reaction HCOOH* → HCO* + OH* on Ru(0001) precovered with 1.9 (EtCp) per nm², surface cell area 1.59 nm² by RPBE//rev-vdW-DF2 (remark: not checked against measurements; an adsorbed state may be short-lived) => reaction energy with each species adsorbed separately 0.26 eV
the reaction SiHBr3* → SiBr3* + H* on Si-terminated C54-TiSi2(111) by RPBE//rev-vdW-DF2 (remark: not checked against measurements) => reaction energy with each species adsorbed separately -0.46 eV